AuPbBi (F-43m) by DFT-HSE06 (remark: without LO-TO splitting) -> highest-frequency Γ mode without LO–TO splitting 82 cm-1
cubic Ti-Fe-Ni-Al compound TiFeNiAl (F-43m) by DFT-PBEsol -> density of states within about 0.2 eV of the Fermi energy 0.815 states/eV per atom, average electron speed at the Fermi level 2.716 10⁵ m/s, DOS spin polarization near EF 0.70 %, G_VRH 70.13 GPa, Young's modulus (Voigt–Reuss–Hill average) 187.0 GPa, elastic stiffness c11 230.6 GPa